DFT results

Li5TlIn in R3m, (11-20) surface, 6.8 Å film by r2SCAN meta-GGA -> work function 3.7 eV
Cu3Au-type PtCu3, (111) slab, 8.6 Å film by DFT (PBEsol) -> work function 5.0 eV
Au5Ag, (110)-oriented slab, about 8 Å thick ({210} on the underlying cubic axes) by r2SCAN meta-GGA -> work function 4.8 eV
TeS3 in Im-3m, (111) slab, 8.0 Å film by DFT (PBEsol) -> work function 5.7 eV
RuPt in Pmn21, (100) surface, 4.1 Å film by r2SCAN meta-GGA -> work function 5.1 eV
cubic PtBi2, (001) slab, 3.4 Å film by DFT (PBE) -> work function 4.8 eV
NiAl, (110)-oriented slab, about 8 Å thick, with Pt for the outermost Al by DFT (PBE) -> work function 5.1 eV
TiPtSi in F-43m, (110) slab, 6.3 Å film by optB88-vdW -> work function 4.0 eV